hybrid DFT (HSE06) gives a carbon-for-arsenic substitution in monoclinic arsenic selenide (As₂Se₃) in C2/m (on the 4i site with 3 Se neighbours at a mean 2.47 Å) a distance from the C atom to its nearest neighbour, Se (charge +1) of 1.85 Å, a displacement of the C atom from the lattice site (charge +1) of 0.87 Å, a distance from the C atom to its nearest neighbour, Se (charge -1) of 1.83 Å and a displacement of the C atom from the lattice site (charge -1) of 1.28 Å.